First-principles data

Al2At3 [I41/amd] by HSE03 → computed band gap 0.00 eV
NaCaAt3 [P63/mmc], at 1 GPa by DFT (PBEsol) (remark: doubtful: two programs disagree under PBEsol) → birefringence (extraordinary less ordinary index) -0.069
Sb2N4SeS3 [Cm] by rVV10 (remark: doubtful: the differences between the cells may be largely numerical noise or rounding) → highest zone-centre vibration of the computed cell 2306 cm⁻¹
CaCu2Sn intermetallic [R-3m], on the lattice of CaPd2Sn by r2SCAN meta-GGA → density of states within about 0.2 eV of the Fermi level 0.201 states/eV per atom, Drude plasma energy (mean over directions) 4.203 eV, Drude plasma energy (in the basal plane) 4.856 eV, Drude plasma energy (along c) 2.413 eV, resistivity times mean free path, ρλ (mean over directions) 24.69 10⁻¹⁶ Ω m², resistivity times mean free path, ρλ (in the basal plane) 18.95 10⁻¹⁶ Ω m²